Computed values

Calculations on Pd6Pt2Zn3Cd (space group I4mm, no. 107) with PET-OMat-S (machine-learned potential) yield a polycrystalline shear modulus in the Voigt-Reuss-Hill approximation of 50.62 GPa, a polycrystalline Young's modulus (Hill) of 136.7 GPa, a maximum phonon frequency at Γ (simulation cell) of 209.6 1/cm, a polycrystalline Poisson's ratio ν (Hill average) of 0.350, a speed of sound (longitudinal, polycrystalline) of 4.255 km/s and an isotropic aggregate V_S of 2.044 km/s.

Calculations on MgHf4N5 (space group I4/m) with PET-OMat-S (machine-learned potential) yield a polycrystalline shear modulus in the Voigt-Reuss-Hill approximation of 163.0 GPa, a polycrystalline Young's modulus (Hill) of 398.1 GPa, a stiffness matrix element C11 of 472.2 GPa, a stiffness matrix element C12 of 124.5 GPa, a stiffness matrix element C13 of 108.0 GPa and a stiffness matrix element C33 of 518.9 GPa.

Calculations on Sr3NiAl3Ge2 (space group P-62m) with MACE-MPA-0 (machine-learned potential) yield a polycrystalline shear modulus in the Voigt-Reuss-Hill approximation of 27.41 GPa, a polycrystalline Young's modulus (Hill) of 68.72 GPa, a stiffness matrix element C11 of 62.91 GPa, a stiffness matrix element C12 of 32.50 GPa, a stiffness matrix element C13 of 32.14 GPa and a stiffness matrix element C33 of 110.2 GPa.

With PET-OMat-S (machine-learned potential), we obtain for PtIn4 (space group P4/nbm) a polycrystalline shear modulus in the Voigt-Reuss-Hill approximation of 11.08 GPa, a polycrystalline Young's modulus (Hill) of 31.07 GPa, a stiffness matrix element C11 of 79.17 GPa, a stiffness matrix element C12 of 39.56 GPa, a stiffness matrix element C13 of 42.36 GPa and a stiffness matrix element C33 of 67.22 GPa.

With SG4, we obtain for MgAl2O4 spinel (space group Fd-3m, no. 227) a polycrystalline shear modulus in the Voigt-Reuss-Hill approximation of 98.05 GPa, a polycrystalline Young's modulus (Hill) of 251.4 GPa, a stiffness matrix element C11 of 267.5 GPa, a stiffness matrix element C12 of 154.8 GPa, a stiffness matrix element C44 of 142.1 GPa and a polycrystalline Poisson's ratio ν (Hill average) of 0.282. Measurements on it find a shear modulus of 109 GPa (spinel), a Young's modulus of 260 GPa (ceramic), a C11 of 282.9 GPa (cubic, single crystal, 298 K), a C12 of 154 GPa (spinel, single crystal, 298 K, adiabatic), a C44 of 154.8 GPa (cubic, single crystal, 298 K) and a Poisson's ratio of 0.26 (spinel, polycrystal).

Calculations on In3GaNAs3 (space group Cm, no. 8) with PET-OMat-S (machine-learned potential) yield a polycrystalline shear modulus in the Voigt-Reuss-Hill approximation of 28.43 GPa, a polycrystalline Young's modulus (Hill) of 73.34 GPa, a polycrystalline Poisson's ratio ν (Hill average) of 0.290, an empirically predicted hardness H_V of 4.293 GPa, a speed of sound (longitudinal, polycrystalline) of 4.152 km/s and an isotropic aggregate V_S of 2.260 km/s.

With PET-OMat-S (machine-learned potential), we obtain for CsRb3KNaAs2 (space group P3m1, no. 156) a polycrystalline shear modulus in the Voigt-Reuss-Hill approximation of 4.16 GPa, a polycrystalline Young's modulus (Hill) of 11.13 GPa, a maximum phonon frequency at Γ (simulation cell) of 137.2 1/cm, an alloy formation enthalpy from the P-6m2 parent compounds Rb4KNaAs2 and Cs4KNaAs2 of 2.490 meV per atom, a polycrystalline Poisson's ratio ν (Hill average) of 0.338 and a speed of sound (longitudinal, polycrystalline) of 2.368 km/s.

Calculations on Y2Sc4As3Te3 (space group P-1, no. 2) with MACE-MPA-0 (machine-learned potential) yield a polycrystalline shear modulus in the Voigt-Reuss-Hill approximation of 43.28 GPa, a polycrystalline Young's modulus (Hill) of 107.2 GPa, a maximum phonon frequency at Γ (simulation cell) of 220.3 1/cm, an alloy formation enthalpy from the R-3m parent compounds Sc2AsTe and Y2AsTe of 15.33 meV per atom, a polycrystalline Poisson's ratio ν (Hill average) of 0.238 and a speed of sound (longitudinal, polycrystalline) of 4.793 km/s.

Calculations on RhBiS2 (space group R-3m, no. 166) with PET-OMat-S (machine-learned potential) yield a polycrystalline shear modulus in the Voigt-Reuss-Hill approximation of 17.30 GPa, a polycrystalline Young's modulus (Hill) of 48.42 GPa, a stiffness matrix element C11 of 123.9 GPa, a stiffness matrix element C12 of 64.80 GPa, a stiffness matrix element C13 of 38.86 GPa and a stiffness matrix element C33 of 194.7 GPa.

Calculations on ZrTaCoNi3 (space group R3m, no. 160) with EAM (force field) yield a polycrystalline shear modulus in the Voigt-Reuss-Hill approximation of 67.57 GPa, a polycrystalline Young's modulus (Hill) of 177.9 GPa, a maximum phonon frequency at Γ (simulation cell) of 397.7 1/cm, an alloy formation enthalpy from the F-43m parent compounds ZrTaCo4 and ZrTaNi4 of 0.920 meV per atom, a polycrystalline Poisson's ratio ν (Hill average) of 0.317 and a speed of sound (longitudinal, polycrystalline) of 4.854 km/s.

Calculations on RbNaMg2Bi2 (space group P4mm, no. 99) with r2SCAN meta-GGA yield a polycrystalline shear modulus in the Voigt-Reuss-Hill approximation of 10.38 GPa, a polycrystalline Young's modulus (Hill) of 25.90 GPa, a stiffness matrix element C11 of 53.09 GPa, a stiffness matrix element C12 of 4.66 GPa, a stiffness matrix element C13 of 9.90 GPa and a stiffness matrix element C33 of 17.13 GPa.

Calculations on K2Rh2Se3S (space group Cm, no. 8) with HSE06 hybrid DFT yield a polycrystalline shear modulus in the Voigt-Reuss-Hill approximation of 34.65 GPa, a polycrystalline Young's modulus (Hill) of 87.67 GPa, an alloy formation enthalpy from the P-3m1 parent compounds KRhSe2 and KRhS2 of 8.246 meV per atom, a polycrystalline Poisson's ratio ν (Hill average) of 0.265, a speed of sound (longitudinal, polycrystalline) of 4.580 km/s and an isotropic aggregate V_S of 2.590 km/s.